Formula & Symmetry & Method & Result & experiment \\
\hline
KLiTe & P4/nmm & rev-vdW-DF2 & density 3.26 g/cm³; energy above competing phases -61 meV/atom & - \\
MgCdZn$_2$Te$_4$ & I$\bar{4}$ & r2SCAN & density 5.14 g/cm³; energy above competing phases 10 meV/atom; cohesive energy 2.53 eV/atom & - \\
V3Mn2Ru & P4/mmm & OFR2 & density 8.34 g/cm³; states at Fermi level 0.74 per eV per atom & - \\
AgZn$_2$InPo$_4$ & I$\bar{4}$2m & r2SCAN & density 7.17 g/cm³; energy above competing phases 19 meV/atom; cohesive energy 2.36 eV/atom & - \\
Ag$_2$CuGeO$_4$ & C2/m & r2SCAN+U & density 7.11 g/cm³; energy above competing phases -32 meV/atom & - \\
ZrCl (zirconium monochloride) & R$\bar{3}$m & r2SCAN+D4 & density 4.57 g/cm³; energy above competing phases -60 meV/atom; states at Fermi level 0.22 per eV per atom & - \\
Rh$_{13}$Pt$_3$ & Amm2 & r2SCAN & density 14.25 g/cm³; energy above competing phases 3 meV/atom; cohesive energy 5.50 eV/atom; states at Fermi level 1.32 per eV per atom & - \\
GeSb$_3$S$_6$ & R3 & r2SCAN+rVV10 & density 3.89 g/cm³; energy above competing phases 122 meV/atom; cohesive energy 3.30 eV/atom; states at Fermi level 0.27 per eV per atom & - \\
β-lead tellurite & - & r2SCAN+rVV10 & density 7.62 g/cm³; energy above competing phases -13 meV/atom; cohesive energy 4.10 eV/atom & PbTeO3 (matthiasweilite, triclinic, P-1): density = 7.314 g/cm³ (X-ray density) \\
BaPd$_2$Al$_5$ & Immm & r2SCAN & density 5.07 g/cm³; energy above competing phases -19 meV/atom; cohesive energy 4.16 eV/atom; states at Fermi level 0.30 per eV per atom & - \\
SrPd$_4$Sb$_2$ & P4$_2$/mnm & r2SCAN+rVV10 & density 9.01 g/cm³; energy above competing phases 29 meV/atom; cohesive energy 4.27 eV/atom; states at Fermi level 0.45 per eV per atom & - \\
MgIn2O4 & Imma & r2SCAN & density 6.03 g/cm³; energy above competing phases 33 meV/atom; cohesive energy 4.68 eV/atom & - \\